Simulation summary

At the HSE06 level, the Be(Si)–Ti(Si) pair in 4H-SiC (4H polytype, charge -1, spin 1/2, on the hexagonal site of Si and the quasi-cubic site of Si, about C1 symmetry, nucleus: Si with 4 C at 1.86 to 1.90 Å, 1.86 Å from the atom with the most spin, the highest in isotropic coupling's size of 3 such) (remark: the isotropic part lacks core polarization) shows a smallest-magnitude principal value of the ²⁹Si hyperfine tensor of 25.7 MHz, a ²⁹Si hyperfine parameter A2 (principal values ordered by magnitude) of 27.5 MHz and a ²⁹Si principal hyperfine coupling constant of largest magnitude of 29.2 MHz.